Simulation summary

tungsten at the Σ9 (114)[1-10] symmetric tilt grain boundary in bcc molybdenum (substituting for Mo 2.6 Å from the boundary plane, one solute atom per 0.84 nm²) was studied in r²SCAN (remark: this method missed its lab check), where its impurity segregation energy with respect to the substitutional position in bulk Mo (negative = attractive) equals 0.02 eV.

S at the Mo(110)/TiN(111) coincidence interface with Ti-terminated TiN (one solute atom per 0.98 nm², matched at 14:13 surface cells, rotated by 0.8°, TiN strained by 0.2% and -2.7%) was studied in GGA-PBEsol (remark: not checked against measurements; an idealized interface, with no sites tried inside the TiN), where its minimum segregation energy over all sites, relative to a substitutional site in bulk Mo (negative if bound) equals -1.18 eV.